First-principles data

A neutral Ta-on-Nb antisite (site 3 of 3) in Ta8Nb5 in P-1 (26-atom cell) was studied in r²SCAN+D3(BJ), where its average DOS within approximately ±0.4 eV of the Fermi level equals 1.258 states/eV per atom.
L12 FePt3 in Pm-3m was studied in DFT (r2SCAN) (remark: not the ground state), where its average DOS within approximately ±0.4 eV of the Fermi level equals 0.775 states/eV per atom, its spin polarisation in the vicinity of the Fermi level equals -29.58 % and its maximum local spin moment equals 3.591 μB. When it is measured, the ordered moment is 3.3 μB (Cu3Au type, for Fe, 0 K, saturation moment).
Within r²SCAN+SOC, Yb2Ni12P7 in No. 174 (remark: doubtful: the average over energy may be far from the value at the Fermi level itself, and can even change the other way) is found to have an average DOS within approximately ±0.4 eV of the Fermi level of 1.237 states/eV per atom.
Within hybrid DFT (HSE06), arsenic-site antimony in Cu3AsS4 in No. 215 (substitution level 1/4) is found to have an average DOS within approximately ±0.4 eV of the Fermi level of 0.119 states/eV per atom.
Li substituting for Zn in La3Zn2Ga in P4/mmm (1 in 8) was studied in hybrid DFT (HSE06), where its average DOS within approximately ±0.4 eV of the Fermi level equals 0.736 states/eV per atom.
Within DFT (PBEsol), copper-site silver (site 2 of 3) in TiCuAl in No. 38 (substitution level 1/12) is found to have an average DOS within approximately ±0.4 eV of the Fermi level of 0.835 states/eV per atom, a spin polarisation in the vicinity of the Fermi level of -3.41 %, a net spin magnetic moment per cell of 11.18 μB and a maximum local spin moment of 0.902 μB.
Sc6SbAs3S2 in P-1 was studied in HISS, where its average DOS within approximately ±0.4 eV of the Fermi level equals 0.252 states/eV per atom.
Within hybrid DFT (HSE06), nickel-site copper in PdNi4In in No. 216 (doped with 25% copper) is found to have an average DOS within approximately ±0.4 eV of the Fermi level of 0.486 states/eV per atom.
Iridium-site hafnium in alpha-Li2IrO3 (substitution level 1/6) was studied in DFT (PBEsol), where its average DOS within approximately ±0.4 eV of the Fermi level equals 0.360 states/eV per atom.
SrIrGe3 in I4mm was studied in DFT (PBEsol), where its average DOS within approximately ±0.4 eV of the Fermi level equals 0.359 states/eV per atom.
Within DFT (r2SCAN), palladium-site platinum in Y3IrPd2Al3 in No. 157 (substitution level 1/6) is found to have an average DOS within approximately ±0.4 eV of the Fermi level of 0.647 states/eV per atom.
Ca3PdIn3Ge2 in No. 157 was studied in DFT (PBEsol) (remark: doubtful: the k-mesh, or the interpolation on it, may be too coarse), where its average DOS within approximately ±0.4 eV of the Fermi level equals 0.337 states/eV per atom.
Silicon-site lead in SrPt2CuSi2 in No. 164 (substitution level 1/8) was studied in SOGGA, where its average DOS within approximately ±0.4 eV of the Fermi level equals 0.351 states/eV per atom.
Antimony-site lead in Ti3Sb in No. 139 (substitution level 1/9) was studied in DFT (r2SCAN), where its average DOS within approximately ±0.4 eV of the Fermi level equals 1.001 states/eV per atom, its spin polarisation in the vicinity of the Fermi level equals 10.82 %, its net spin magnetic moment per cell equals 8.004 μB and its maximum local spin moment equals 0.931 μB.
Within rMS-RPBEl, nickel-site cobalt in B20 NiSi (substitution level 1/16) (remark: doubtful: the average over energy may be far from the value at the Fermi level itself, and can even change the other way) is found to have an average DOS within approximately ±0.4 eV of the Fermi level of 0.331 states/eV per atom.
Neutral interstitial lithium in Cu2HfAs2 in No. 164 (calculated in a cell of 30 atoms) was studied in TM, where its average DOS within approximately ±0.4 eV of the Fermi level equals 0.267 states/eV per atom.
Within r²SCAN+rVV10, a neutral iron antisite on the cobalt site in CuFeCo4Se8 in No. 119 (calculated in a cell of 28 atoms) (remark: not the ground state) is found to have an average DOS within approximately ±0.4 eV of the Fermi level of 0.375 states/eV per atom, a spin polarisation in the vicinity of the Fermi level of -11.94 %, a net spin magnetic moment per cell of 9.532 μB and a maximum local spin moment of 3.179 μB.
Within r²SCAN+SOC, silver-site indium (site 2 of 3) in Pd3Ag5 in No. 65 (substitution level 1/20) is found to have an average DOS within approximately ±0.4 eV of the Fermi level of 0.319 states/eV per atom.
Within DFT (PBEsol), Hf substituting for Ta in Ta2Si in I4/mcm (1 in 16) is found to have an average DOS within approximately ±0.4 eV of the Fermi level of 0.583 states/eV per atom.
Aluminum-site zinc in MnAl in No. 221 (substitution level 1/16) was studied in r²SCAN+rVV10, where its average DOS within approximately ±0.4 eV of the Fermi level equals 0.508 states/eV per atom, its spin polarisation in the vicinity of the Fermi level equals -35.30 % and its maximum local spin moment equals 3.388 μB.
Indium-site ruthenium in InTe in No. 225 (substitution level 1/16) was studied in optB86b-vdW, where its average DOS within approximately ±0.4 eV of the Fermi level equals 0.419 states/eV per atom.
Within WC, ZrFeOs2B2 in No. 65 is found to have an average DOS within approximately ±0.4 eV of the Fermi level of 0.704 states/eV per atom, a spin polarisation in the vicinity of the Fermi level of -19.98 % and a maximum local spin moment of 1.277 μB.
Within r²SCAN+SOC, Sc4Rh7Ge6 in No. 229 is found to have an average DOS within approximately ±0.4 eV of the Fermi level of 0.413 states/eV per atom.
Sc3S4 in No. 65 was studied in DFT (r2SCAN), where its average DOS within approximately ±0.4 eV of the Fermi level equals 0.284 states/eV per atom.